Simulation summary

Calculations on the gallium-titanium pair (Ga(Si)–Ti(Si)) in 4H-SiC (4H polytype, charge 0, spin 1/2, on the hexagonal site of Si and the quasi-cubic site of Si, about Cs symmetry, nucleus: C with 4 Si at 1.87 to 1.89 Å, 2.99 Å from the atom with the most spin, mean of 2 alike) with r2SCAN on HSE06 geometries (remark: probably depends on the cell's size) yield a Voronoi atomic spin population ρ of 0.025 electrons. With r²SCAN, we obtain for the Mn-F pair (Mn on Cu's site and F on Cu's site) in Cu in No. 225 (cell with 108 lattice sites, actual separation 2.01 Å, nominal site separation 2.53 Å, 4 mutual host neighbours) a d_min(F-Cu) of 2.36 angstrom and a displacement of F from the ideal lattice site of 0.50 angstrom. With transition-state theory on r2SCAN+rVV10, we obtain for a single Cu adatom on Al(111) with W in a quarter of its top layer (remark: not checked against measurements; the adatom is metastable, as it's lower once it enters or rearranges the surface; the added element's arrangement is assumed; the prefactor is assumed, and may be tenfold off) a rate constant kex(25 °C) per path for exchange with a surface atom of 1.2e+08 s⁻¹, a rate constant kex(100 °C) per path for exchange with a surface atom of 8.5e+08 s⁻¹, a rate constant kex(250 °C) per path for exchange with a surface atom of 7.8e+09 s⁻¹ and a rate constant kex(400 °C) per path for exchange with a surface atom of 2.6e+10 s⁻¹. With LAK on r2SCAN geometries, we obtain for an O atom (bonded to 2 In and 2 Ga; to 2 In and 1 Ga without the defect; 3.20 Å from the defect) at two interstitial H from a split H2 (charge 0; as one H on metal and a hydroxyl; the metals nearest to either H are In at 1.7 Å, Zn at 2.4 Å, Zn at 2.4 Å, In at 2.8 Å and Zn at 3.4 Å) in reduced-density amorphous InGaZnO₄ (ρ = 4.75 g cm⁻³) (remark: such values missed their lab check; a learned potential made the glass; the structure isn't a minimum in HSE06) an electric quadrupole coupling constant C_Q of the O-17 nucleus of 2.80 MHz. With HSE, we obtain for interstitial O near the interface of amorphous HfO2 on amorphous Al2O3 (1.8 Å into the amorphous HfO2 from interface 1, bonded to 2 Al + 1 O at charge +2, bonded to 4 Al at charge -2) (remark: one site in one model; the defect moves or rebonds away from this site; not converged with the cell's size; its depth differs with its charge; this method missed its lab check) a (0/-2) charge transition level above the VBM of amorphous HfO₂ of 1.78 eV, an EC − Et (0/-2, a-HfO₂) of 3.78 eV, a (0/-2) charge transition level above the VBM of amorphous Al₂O₃ of 1.92 eV and an EC − Et (0/-2, a-Al₂O₃) of 3.52 eV. With HSE, we obtain for a rhenium substitutional on niobium (Re(Nb)) in rhombohedral LiNbO₃ in No. 161 a r_min(Re–O), charge state q = -1 of 1.98 angstrom, a Re displacement from the ideal lattice site, charge state -1 of 0.14 angstrom, a r_min(Re–O), charge state q = -4 of 1.97 angstrom and a Re displacement from the ideal lattice site, charge state -4 of 0.17 angstrom. With PBEsol on HSE06 geometries, we obtain for the barium-vacancy pair (Ba(Hf)–V(O)) in m-HfO₂ (charge -1, spin 1/2, on the O site with 3 Hf at a mean 2.08 Å, about C1 symmetry, nucleus: Ba with 8 O at 2.38 to 3.37 Å, part of the defect, 3.54 Å from the atom with the most spin) a ¹³⁷Ba nuclear quadrupole coupling constant of -119 MHz and a Voronoi atomic spin population ρ of 0.162 electrons. With rev-vdW-DF2, we obtain for Nb on W's site beside F on S's site in free-standing monolayer 2H-WS2 (remark: not checked against measurements) a formation energy when neutral (from bcc Nb, F2 gas, bcc W and α-S) of -2.32 eV. With rev-vdW-DF2, we obtain for the band of the symmetric N-H stretch of weakly hydrogen-bonded NH2 bonded to Ga (2 modes per cell) at the reacting site before the step N-H* + SiMe3(NMe2) → N-SiMe3* + HNMe2 on saturated GaN(101̄0) with one Ga–NH₂ bond per topmost Ga and one N–H bond per topmost N (cell area 1.0 nm²) (remark: not checked against measurements) an absolute IR intensity A per cell (E-field perpendicular to the surface) of 0.0 km/mol. With LDA on r2SCAN+rVV10 geometries, we obtain for a free-standing (-111) film of 6 cation layers cut from monoclinic (P21/c) Hf0.5Zr0.5O2 (Hf and Zr in alternate planes, bare, doped with 2 In for Hf and 1 O vacancy per 44 Å² cell, dopants in the outermost cation layer) (remark: not checked against measurements) an incorporation energy per In dopant from C-type In₂O₃, with monoclinic HfO₂ as by-product of 0.072 eV per In and a change in the vacuum level difference across the slab relative to the undoped slab (surface closer to the dopants minus surface farther away) of -0.52 eV. With PBEsol on HSE06 geometries, we obtain for Al on B's site next to B on N's site in h-BN in P63/mmc (at the measured lattice, charge +3, spin 1/2, about Cs symmetry, nucleus: N with 4 B at 1.54 to 1.57 Å, 1.57 Å from the atom with the most spin) a ¹⁴N isotropic hyperfine coupling constant of 3.47 MHz, a ¹⁴N dipolar HFCC A_dip (A∥ = A_iso + 2A_dip) of 1.56 MHz, a ¹⁴N NQCC of 1.07 MHz and a Voronoi atomic spin population ρ of 0.024 electrons. Calculations on a Zn atom (bonded to 4 O; 3.14 Å from the defect) at an O vacancy holding two H (charge +2; as one H on metal and a hydroxyl; the missing O was bonded to 1 In and 2 Zn; nearest metals Zn at 1.9 Å, Zn at 2.0 Å, In at 2.2 Å, Zn at 2.7 Å and Zn at 3.1 Å) in amorphous In-Ga-Zn oxide (In:Ga:Zn = 5:1:6) with r²SCAN (remark: not checked against measurements; a learned potential made the glass; without the cell's charged background, about 0.2 eV higher per unit of positive charge; with the core hole its sign may differ) yield a Zn 1s binding energy shift in the initial-state approximation, relative to the Zn mean in the pristine film of 0.00 eV and an initial-state Zn 1s core-level binding energy shift relative to the same atom in the defect-free structure of 0.04 eV. With r2SCAN+rVV10, we obtain for the reaction 1/2 Cl2(g) → Cl(surface) on Cl-covered Rh(100) at a coverage of 0.9 Cl atoms/nm², starting from the clean surface (1.15 nm² surface cell) (remark: this method missed its lab check; its electronic state is in doubt) an avg. reaction energy, zero to current coverage of -2.75 eV. With LAK on r2SCAN geometries, we obtain for an O atom (bonded to 2 In and 2 Ga; 2.79 Å from the defect) at an O vacancy with one H 3.2 Å away (charge -1; as H on metal; the missing O was bonded to 1 In and 2 Ga; the metals nearest to the vacant site are In at 1.7 Å, Ga at 1.7 Å, Ga at 2.2 Å, Ga at 2.6 Å and Ga at 3.5 Å) in non-crystalline In-Ga oxide of metal composition In:Ga = 1:1 (remark: such values missed their lab check; a learned potential made the glass; metals trap two of the electrons, and in HSE06 such forms are almost never as stable as charge +1; includes a lasting rearrangement of the glass) an electric quadrupole coupling constant C_Q of the O-17 nucleus of -2.62 MHz. With r2SCAN with semicore states, we obtain for an In atom (bonded to 6 O at 2.12 to 2.31 Å) in non-crystalline In-Ga oxide of metal composition In:Ga = 1:2 (quenched structure 3, no defects) (remark: such values missed their lab check, which had only other elements; a learned potential made the glass) an indium-115 quadrupolar coupling C_Q of 270 MHz. Calculations on an In atom (neighbours O at 2.15, 2.17, 2.19, 2.26 and 2.42 Å; H at 1.86 Å; nearest metal In at 3.28 Å; 1.86 Å from the defect) at interstitial H (charge -1; as H on metal; nearest metals In at 1.9 Å, In at 2.0 Å, Zn at 2.7 Å, In at 2.9 Å and In at 3.5 Å) in non-crystalline In-Zn oxide of metal composition In:Zn = 5:1 with HSE06 on r2SCAN geometries (remark: such values missed their lab check, which had only other elements; a learned potential made the glass; usually not the lowest form at this charge; includes a lasting rearrangement of the glass) yield an indium-115 quadrupolar coupling C_Q of 248 MHz and an electric field gradient asymmetry parameter of 0.51.